Calculated properties

With CCSD(T)//PBE0-D3(BJ), we obtain for the gas-phase reaction Y(OAc)3 → Y(OAc)2 + OAc (remark: not checked against measurements; the program warned about an electronic state) a bond dissociation enthalpy at 298 K of 605.3 kJ/mol.

With CCSD(T)//PBE0-D3(BJ), we obtain for the gas-phase reaction Cu(dmap) → Cu + dmap (dmap: 1-dimethylamino-2-propoxo) (remark: not checked against measurements; the program warned about an electronic state) a bond dissociation enthalpy at 298 K of 345.7 kJ/mol.